Calculated properties

PET-OMAD-S (machine-learned potential) predicts that ordered W₀.₅Mo₀.₅O₃ (space group P2₁/c) has an energy relative to the Cmm2 phase (form 1) of 40.98 meV/atom.